DFT results

## alpha-NbO2 (space group I41/a), interstitial Ti
r²SCAN results
remark: this charge state isn't settled
shortest Ti–O bond length, q = +5: 2.04 Å
shortest Ti–O bond length, q = +4: 2.07 Å
shortest Ti–O bond length, q = 0: 2.07 Å